Computed values

GGA-PBE predicts that a neutral vacant C site (site 2 of 5) in Ti₂Si₃C₅ (P3m1, #156) (30-atom simulation cell, with respect to the elemental phases) has a defect formation enthalpy ΔHf of 2.54 eV.
PET-MAD-S 1.6 (machine-learned potential) gives a neutral vacant Si site in TaSiC₂ (P6₃mc, #186) (32-atom simulation cell, with respect to the elemental phases) a defect formation enthalpy ΔHf of 4.19 eV.
GGA-PBEsol predicts that neutral antisite Mo on the Ga sublattice in GaMo₆Sb (Pm3̄, #200) (32-atom simulation cell, with respect to the elemental phases) (remark: doubtful: it includes the strain energy of another functional's geometry) has a defect formation enthalpy ΔHf of 1.53 eV.
SevenNet-l3i5 (machine-learned potential) predicts that a neutral Ti interstitial in HfZr2TiO8 (I-4) (24-atom cell, from the pure elements) has a defect formation enthalpy ΔHf of 1.32 eV.
GGA-PBEsol predicts that neutral antisite Te on the Cd sublattice in CdPbSeTe (R3m, #160) (28-atom simulation cell, with respect to the elemental phases) (remark: doubtful: it includes the strain energy of another functional's geometry) has a defect formation enthalpy ΔHf of 1.65 eV.
PET-MAD-S 1.6 (machine-learned potential) gives a neutral vacant Rh site in Ni3Sn-type Rh₃Mo (supercell size: 24 atoms, chemical potential limit: Mo-rich) a defect formation enthalpy ΔHf of 2.08 eV.
r²SCAN gives a neutral Ge interstitial in R8 Ge (R-3) (32-atom cell, from the pure elements) (remark: doubtful: it includes the strain energy of another functional's geometry) a defect formation enthalpy ΔHf of 3.16 eV.
GGA-PBE predicts that a neutral Mn vacancy in AuMnSn (F-43m) (24-atom cell, from the pure elements) has a defect formation enthalpy ΔHf of 0.42 eV.
PBE+D4 gives a neutral H interstitial in Sb4Se3Te3 (P-1) (30-atom cell, from the pure elements) (remark: doubtful: it includes the strain energy of another functional's geometry) a defect formation enthalpy ΔHf of 0.93 eV.
GGA-PBEsol predicts that a neutral Ti vacancy (next to 3 Hf and 9 Ti) in HfTi2 (P-3m1) (24-atom cell, Ti-rich) has a defect formation enthalpy ΔHf of 2.12 eV.
SevenNet-0+D3(BJ) (machine-learned potential) predicts that a neutral vacant W site in MoWS₂Se₂ (Cm, #8) (36-atom simulation cell, with respect to the elemental phases) has a defect formation enthalpy ΔHf of 3.72 eV.
PBE+D3(BJ) predicts that a neutral Ga vacancy (site 5 of 5) in InGa5Te6 (Cm) (36-atom cell, from the pure elements) has a defect formation enthalpy ΔHf of 2.13 eV.
rev-vdW-DF2 predicts that a neutral vacant Cu site in Cu₂ScN₂I (P6̄m2, #187) (24-atom simulation cell, with respect to the elemental phases) has a defect formation enthalpy ΔHf of 0.90 eV.
GGA-PBEsol predicts that neutral antisite Ta on the Nb sublattice in NbTa₂Si₆ (C222, #21) (36-atom simulation cell, with respect to the elemental phases) has a defect formation enthalpy ΔHf of 0.26 eV.
GGA-PBE predicts that a neutral O vacancy (next to 3 Be and 1 Zn) in BeZnO2 (P3m1) (36-atom cell, from the pure elements) has a defect formation enthalpy ΔHf of 5.00 eV.
r2SCAN+SOC gives a neutral vacant S site in a sheet of tungsten disulphide (supercell size: 36 atoms, chemical potential limit: W-rich) (remark: doubtful: it includes the strain energy of another functional's geometry) a defect formation enthalpy ΔHf of 1.77 eV.